r2SCAN+rVV10 run on Si(100)-(2×1) with the dangling bond of every dimer atom saturated by one H, Si atom (in Cl5Si2; bonded to 2 Cl and Si, and to Si of the surface) of the adsorbed product of the step Si-H* + Si2Cl6 → Si-Si(SiCl3)Cl2* + HCl (SiCl3 = trichlorosilyl), coverage 0.85 per nm² (remark: the product may have lower forms) finished: bonded Si–Cl distance = 2.06 angstrom, d_Si-Si = 2.33 angstrom, d(Si_ads–Si_surf) = 2.35 angstrom, z − z(top heavy atom of the adsorbate-free surface) = 2.0 angstrom